{"formula": "GdRh3B", "sg": "Pm-3m", "xc": "MACE-MPA-0 (machine-learned potential)", "enthalpy of formation [eV atom⁻¹]": -0.77}
{"formula": "SnPbSi6", "sg": "R3m", "case": "on the lattice of SnGeSi6", "xc": "LDA", "density of states within about 0.2 eV of the Fermi energy [states/eV per atom]": 0.074}
{"formula": "cubic RbCdF3", "sg": "Pm-3m", "xc": "HSE06", "theoretical E_gap [eV]": 5.23}
{"formula": "tetragonal BaTiO3", "sg": "P4mm", "case": "+2.4% biaxial strain in the (110) plane, other dimensions held", "xc": "r2SCAN", "remark": "doubtful", "hole conductivity effective mass (directional harmonic mean) [m_e]": 1.291}
{"formula": "MoSeS", "sg": "P-6m2", "case": "+0.75% biaxial strain in the (0001) plane", "xc": "PBE+D3(BJ)", "average electron effective mass [m_e]": 0.69}
{"formula": "NbSeTe", "sg": "P3m1", "case": "-2.4% biaxial strain in the (0001) plane", "xc": "LDA", "remark": "doubtful: it includes the strain energy of another functional's geometry", "E(ε) − E(0) [meV per atom]": 8.497}
{"formula": "B1 LiH", "case": "+5.4% shear strain between [110] and [001]", "xc": "r2SCAN", "theoretical E_gap [eV]": 3.62}
{"formula": "Zn2Sn2Se3Te3", "sg": "Cm", "xc": "r2SCAN+D3(BJ)", "remark": "doubtful", "density of states within about 0.2 eV of the Fermi energy [states/eV per atom]": 0.337}